Computed values

According to HSE06 hybrid DFT, a Tc atom occupying a Ge lattice site in rutile germanium oxide in P4_2/mnm (net magnetization 3 μB (q = 0), 2 μB (q = -1)) (remark: such values missed their lab check) has an emission width at 0 K (hole capture at charge -1) of 0.55 eV.